First-principles data

Pd5Ba2P (#107)
functional: r2SCAN meta-GGA
mean Bader basin volume (Ba): 25.8 Å³
mean Bader basin volume (Pd): 22.3 Å³
mean Bader basin volume (P): 16.6 Å³

InRa3S4Cl (#140)
functional: r²SCAN+rVV10
mean Bader basin volume (Ra): 29.9 Å³
mean Bader basin volume (In): 17.9 Å³
mean Bader basin volume (S): 32.7 Å³
mean Bader basin volume (Cl): 29.4 Å³

SrLa4Co2 (P-1)
functional: r2SCAN meta-GGA
mean Bader basin volume (Sr): 39.7 Å³
mean Bader basin volume (La): 39.4 Å³
mean Bader basin volume (Co): 21.6 Å³

Pt3CoO6 (#65)
functional: r²SCAN+U
mean Bader basin volume (Co): 9.8 Å³
mean Bader basin volume (Pt): 14.3 Å³
mean Bader basin volume (O): 9.8 Å³

Mo4LuNa5O16 (#88)
functional: r2SCAN meta-GGA
mean Bader basin volume (Na): 8.8 Å³
mean Bader basin volume (Lu): 11.5 Å³
mean Bader basin volume (Mo): 10.2 Å³
mean Bader basin volume (O): 16.4 Å³

Ca2Fe12P7 (Pm)
functional: r2SCAN meta-GGA
mean Bader basin volume (Ca): 11.6 Å³
mean Bader basin volume (Fe): 11.0 Å³
mean Bader basin volume (P): 16.8 Å³

PtAuBi (F-43m)
functional: r2SCAN meta-GGA
mean Bader basin volume (Pt): 21.2 Å³
mean Bader basin volume (Au): 23.6 Å³
mean Bader basin volume (Bi): 23.0 Å³

Ga4Co2Hf3 (#174)
functional: r2SCAN meta-GGA
mean Bader basin volume (Hf): 14.3 Å³
mean Bader basin volume (Co): 15.9 Å³
mean Bader basin volume (Ga): 16.6 Å³